Calculated properties

Rb (Im-3m) | revPBE | density of states within about 0.2 eV of the Fermi level 0.883 states/eV per atom | mean Fermi velocity 7.387 10⁵ m/s
CoCuSi2 (Pmc21), +1.5% (001) biaxial strain | PBEsol | volume 12.4 Å³ per atom
InGaSe2 (P63mc) | PBE+D3(BJ) | hole mass (harmonic mean over directions) 0.137 m_e | shear modulus (Hill average) 16.25 GPa | Young's modulus (Hill average) 41.03 GPa | elastic constant C11 74.43 GPa | elastic constant C12 22.07 GPa
Tl2MgZnH6 (Fm-3m) | WC (remark: doubtful) | hole mass (harmonic mean over directions) 0.492 m_e